DFT results

Task: estimate the r²SCAN result for the (100) AgYSi surface (Pnma) (14.1-Å-thick slab).
Answer: work function 2.2 eV

Task: estimate the DFT-LDA result for Mn substituting for Cr in Na3CrH6 (R-3) (1 in 7) (remark: doubtful: it includes the strain energy of another functional's geometry).
Answer: substitution energy 0.1 eV

Q: What does HISS give for the (10-10) GaCu3Ca2 surface (P63/mmc) (9.2-Å-thick slab)?
A: The calculated band gap is 0.0 eV.

Q: What does GGA-PBEsol give for Ni5Fe (P4/mmm)?
A: The volume is 11 Å³ per atom.

Q: What does HISS give for the (110) SnPb3Se4 surface (P4/mmm) (9.1-Å-thick slab)?
A: The calculated band gap is 1.0 eV.

Q: What does PET-OMat-S (machine-learned potential) give for Ga_Mg (site 1 of 2) in Pb5Mg3S8 (Amm2) (1 out of 6)?
A: The substitution energy is 2.1 eV.

Task: estimate the HSE result for the (100) RuCaAsF surface (P4/nmm) (6.0-Å-thick slab).
Answer: density of states within about 0.2 eV of the Fermi level 0.150 states/eV per atom

Q: What does mBEEF give for Zn_Ga (site 4 of 4) in Al2Ga4P3Sb3 (P3m1) (1 out of 12) (remark: doubtful: it includes the strain energy of another functional's geometry)?
A: The substitution energy is 0.1 eV.

Task: estimate the r²SCAN result for a sheet of Sn2Pt2SSe7 (Cm) (2 layers) (remark: doubtful).
Answer: electron affinity 4.8 eV

Task: estimate the GGA-PBEsol result for a neutral Ta vacancy (next to 12 Co, 2 Nb and 2 Ta) in Ta3NbCo8 (P-4m2) (24-atom cell, from the pure elements).
Answer: formation energy 2.8 eV

Task: estimate the PET-OMat-S (machine-learned potential) result for the (10-10) Sc2GeS surface (R-3m) (6.4-Å-thick slab).
Answer: surface energy 1.3 J/m²

Q: What does r²SCAN give for Sr6AsP2At3 (C2/m)?
A: The density is 4.893 g/cm³, the mean distance to the nearest neighbour is 3.187 Å, the lattice constant a is 7.946 Å, the lattice constant b is 13.76 Å, the lattice constant c is 8.447 Å and the β of the conventional cell is 108.3 °.